Simulation summary

CsNa₂AsSe₄ (I4̄2m, tetragonal) was studied in r²SCAN, where its shear modulus (Hill average) equals 8.18 GPa, its Young's modulus (Hill average) equals 21.58 GPa, its elastic constant C11 equals 40.31 GPa, its elastic constant C12 equals 18.07 GPa and its elastic constant C13 equals 11.67 GPa.
Within GGA-PBEsol, ordered Mg₀.₅Hg₀.₂₅Cd₀.₂₅Se (P3m1, trigonal) is found to have an elastic constant C13 of 35.49 GPa, an elastic constant C33 of 74.90 GPa, an elastic constant C44 of 12.13 GPa, a Poisson's ratio (Hill average) of 0.369, a longitudinal speed of sound in a polycrystal of 3.643 km/s and a transverse speed of sound in a polycrystal of 1.658 km/s.
Within GGA-PBEsol, La₂MnAlO₆ (P4/mmm, tetragonal) (remark: doubtful) is found to have a shear modulus (Hill average) of 105.3 GPa, a Young's modulus (Hill average) of 268.8 GPa, an elastic constant C11 of 355.2 GPa, an elastic constant C12 of 141.0 GPa, an elastic constant C13 of 118.7 GPa and an elastic constant C33 of 339.9 GPa.
Ge3Sn4C3 (R3m) was studied in PET-MAD-S 1.6 (machine-learned potential) (remark: without LO-TO splitting), where its highest zone-center phonon frequency equals 1106 cm-1.
Within GGA-PBEsol, MnFeSi₂ (P2₁, monoclinic) is found to have a formation energy of -0.59 eV/atom.
Co₇RuNi₂ (P3m1, trigonal) was studied in r²SCAN, where its formation energy equals 0.06 eV/atom.
CrSi₂ (P4/mmm, tetragonal) was studied in GGA-PBEsol (remark: not the ground state), where its formation energy equals -0.21 eV/atom. In experiments on CrSi2 (P6222), the formation enthalpy is -23 kcal/mol (298 K).
Within r²SCAN, Pd₂Ge (P4/nmm, tetragonal) (+2.4% biaxial strain in the (001) plane) is found to have a lattice constant a of 3.899 Å, a lattice constant c of 6.292 Å, a density of 9.909 g/cm³, a mean distance to the nearest neighbour of 2.439 Å, a shortest distance from Pd to its first shell of neighbours of 2.394 Å and a longest distance from Pd to its first shell of neighbours of 3.006 Å. Experiment gives unstrained Pd2Ge (Fe2P type, P-62m) a density of 10.69 g/cm³ (X-ray density).
V₃W₂C₂N₃ (R3m, rhombohedral) was studied in N12, where its density of states within about 0.2 eV of the Fermi level equals 0.657 states/eV per atom.
Within GLLB-SC, Ag2PbSiO4 (I-4) (at 16 GPa) is found to have a computed smallest direct gap of 2.994 eV.
Within GGA-PBEsol, RhAg₃Cu₄ (Pmm2, orthorhombic) is found to have a density of states within about 0.2 eV of the Fermi level of 0.481 states/eV per atom.
SrBi₂S₄ (Cmcm, orthorhombic) was studied in r2SCAN+D3(BJ), where its volume equals 25.9 Å³/atom.
CuNbO3 (R-3) was studied in HSE, where its onset of strong absorption (10 per μm) equals 2.452 eV, its reflectance at 589 nm equals 28.67 %, its refractive index at 589 nm equals 3.305, its extinction coefficient at 589 nm equals 0.001, its refractive index at 193 nm equals 2.822 and its extinction coefficient at 193 nm equals 0.854.
Nb6Si2BC (C2/m) was studied in GGA-PBEsol, where its volume equals 14.3 Å³/atom.
Ir7Al (Fm-3m) was studied in LAK (remark: doubtful: it includes the strain energy of another functional's geometry), where its formation energy equals -0.24 eV/atom.
Within r²SCAN, VIr₂ (Cmcm, orthorhombic) is found to have a formation energy of -0.46 eV/atom.